Calculated properties

PBEsol on HSE06 geometries run on 4H-SiC [P63mc], Ni on Si's site, 4H polytype, charge -2, spin 1, on the hexagonal site of Si, about C3v symmetry, nucleus: C with 4 Si at 1.87 to 1.90 Å, 4.77 Å from the atom with the most spin, mean of 6 alike finished: ¹³C isotropic hyperfine parameter a_iso = 5.78 MHz, anisotropic ¹³C HFC A_aniso (A∥ = A_iso + 2A_aniso) = 1.25 MHz, N↑ − N↓ in the atom's Voronoi cell = 0.021 electrons
HSE run on diamond (C), substitutional Cl, charge 0, spin 3/2, about C2v symmetry, nucleus: C with 4 C at 1.52 to 1.55 Å, 2.3 Å from the atom with the most spin, mean of 2 alike (remark: the ground state is unsure) finished: ¹³C isotropic hyperfine parameter a_iso = 9.13 MHz, anisotropic ¹³C HFC A_aniso (A∥ = A_iso + 2A_aniso) = 0.78 MHz, N↑ − N↓ in the atom's Voronoi cell = 0.022 electrons, PAW-sphere s spin population of the atom = 0.004 electrons, l = 1 component of the spin population in the atom's PAW sphere = 0.008 electrons